Calculated properties

Ag3AuSn4 (Cmce, #64); r²SCAN; N(E) within ~0.4 eV of E_F: 0.340 states/eV per atom; formation energy referenced to the P63/mmc phases of AuSn and AgSn: -6.385 meV atom⁻¹
AuBi2Y (C2/m, #12), v(Bi)^0 (12-fold site), supercell size: 32 atoms; LDA; N(E) within ~0.4 eV of E_F: 0.398 states/eV per atom
ThIrSi3 (I4mm), neutral Si-on-Ir antisite, 25-atom cell; GGA-PBEsol; N(E) within ~0.4 eV of E_F: 0.468 states/eV per atom
CdI2-type titanium ditelluride, Sb(Ti), site fraction 1/9; HSEsol; N(E) within ~0.4 eV of E_F: 0.261 states/eV per atom
orthorhombic CuO2Sr, Sc(Sr), site fraction 1/8; HSE (remark: doubtful: it relaxed to a cell whose proportions differ from the given one's by over 8%); N(E) within ~0.4 eV of E_F: 0.103 states/eV per atom
HfN8Nb5Ta2 (P1, #1); HSEsol; N(E) within ~0.4 eV of E_F: 0.211 states/eV per atom
AlPt2 (I4/mmm, #139), O(i)^0, supercell size: 27 atoms; GGA-PBEsol; N(E) within ~0.4 eV of E_F: 0.350 states/eV per atom
BiS2Sc4Te (Pmmm, #47); GGA-PBEsol; N(E) within ~0.4 eV of E_F: 0.588 states/eV per atom
CsCl-type cobalt monosilicide (Pm-3m, #221); r2SCAN+rVV10; N(E) within ~0.4 eV of E_F: 0.508 states/eV per atom; DOS spin polarization near E_F: -64.59 %; largest on-site spin moment: 0.941 μ_B
Co2SiY5 (Fmmm, #69), Cu(Co) (site 1 of 2), site fraction 1/8; HSE; N(E) within ~0.4 eV of E_F: 0.677 states/eV per atom
AuNi8 (I4/mmm, #139), Pd(Ni) (next to 2 Au and 10 Ni), 12.5% Pd-doped; GGA-PBEsol; N(E) within ~0.4 eV of E_F: 1.479 states/eV per atom; DOS spin polarization near E_F: -64.68 %; cell spin magnetic moment: 4.664 μ_B; largest on-site spin moment: 0.674 μ_B
BaPt2Cd4 (P42/mnm), Mg substituting for Cd, 1 in 16; HISS; N(E) within ~0.4 eV of E_F: 0.274 states/eV per atom
Mo3Se8V (Pmm2, #25), S(Se) (site 2 of 4), 6.25% S-doped; BEEF-vdW; N(E) within ~0.4 eV of E_F: 0.357 states/eV per atom
SbY2 (I4/mmm, #139), Ge(Sb), site fraction 1/10; r²SCAN; N(E) within ~0.4 eV of E_F: 1.006 states/eV per atom
ZrNi6Ge6 (P-31m), neutral Zr-on-Ge antisite (site 1 of 3), 39-atom cell; r²SCAN; N(E) within ~0.4 eV of E_F: 0.590 states/eV per atom
CaMn4Si4Zr (P4/mmm, #123), Ta(Zr), site fraction 1/4; r²SCAN; N(E) within ~0.4 eV of E_F: 0.445 states/eV per atom; DOS spin polarization near E_F: -29.81 %; cell spin magnetic moment: 36.14 μ_B; largest on-site spin moment: 2.481 μ_B
CrCo7 (Fm-3m), Mo substituting for Cr, 1 in 4; MS0; N(E) within ~0.4 eV of E_F: 0.569 states/eV per atom; DOS spin polarization near E_F: 38.47 %; cell spin magnetic moment: 51.86 μ_B; largest on-site spin moment: 2.379 μ_B
AsLa8S3Te4 (R-3m, #166); HSE; N(E) within ~0.4 eV of E_F: 0.337 states/eV per atom
2H-niobium disulfide (P6_3/mmc, #194), Y(Nb), site fraction 1/8; rev-vdW-DF2 (remark: doubtful: the cells may differ in a second way, such as a distortion that only some of them made, so their differences needn't come from the stated change); N(E) within ~0.4 eV of E_F: 0.608 states/eV per atom
A15 AlV3, As(Al), 12.5% As-doped; r²SCAN; N(E) within ~0.4 eV of E_F: 1.198 states/eV per atom; DOS spin polarization near E_F: -15.36 %; cell spin magnetic moment: 12.06 μ_B; largest on-site spin moment: 0.441 μ_B
MoNiRh2 (Amm2, #38); r²SCAN; N(E) within ~0.4 eV of E_F: 0.844 states/eV per atom
FePd3 (C2/m), Cd substituting for Pd (site 3 of 3), 1 in 24; r²SCAN; N(E) within ~0.4 eV of E_F: 0.609 states/eV per atom; DOS spin polarization near E_F: -47.34 %; cell spin magnetic moment: 34.27 μ_B; largest on-site spin moment: 3.599 μ_B
Zr2Ta3Ge4 (P21/c); GGA-PBEsol; N(E) within ~0.4 eV of E_F: 0.364 states/eV per atom
FeNi2Rh (I4/mmm, #139), v(Rh)^0, supercell size: 36 atoms; r²SCAN; N(E) within ~0.4 eV of E_F: 0.638 states/eV per atom; DOS spin polarization near E_F: -44.66 %; cell spin magnetic moment: 47.66 μ_B; largest on-site spin moment: 3.258 μ_B
AlLaZn (Pnma, #62), O(i)^0, supercell size: 24 atoms; HSE; N(E) within ~0.4 eV of E_F: 0.356 states/eV per atom
AuCuZr (P-6m2, #187), Li(Cu), site fraction 1/12; SOGGA11; N(E) within ~0.4 eV of E_F: 0.634 states/eV per atom
Au3Cu2Zr3 (P-62m, #189), Hf(Zr), site fraction 1/9; HSE; N(E) within ~0.4 eV of E_F: 0.684 states/eV per atom
VPdAu (C2/c); mBEEF; N(E) within ~0.4 eV of E_F: 0.725 states/eV per atom
Fe2NiGa (F-43m), neutral Ga-on-Fe antisite (next to 4 Fe and 4 Ni), 32-atom cell; GGA-PBEsol; N(E) within ~0.4 eV of E_F: 0.667 states/eV per atom; DOS spin polarization near E_F: -23.18 %; cell spin magnetic moment: 34.85 μ_B; largest on-site spin moment: 2.649 μ_B
PtSe2 (Pnma); GGA-PBEsol; N(E) within ~0.4 eV of E_F: 0.366 states/eV per atom
LaMn4Al8 (I4/mmm); GGA-PBEsol (remark: not the ground state); N(E) within ~0.4 eV of E_F: 0.742 states/eV per atom; DOS spin polarization near E_F: -10.78 %; largest on-site spin moment: 2.172 μ_B
Ba3InO (Pm-3m), N substituting for O, 12.5% N; HSE; N(E) within ~0.4 eV of E_F: 0.720 states/eV per atom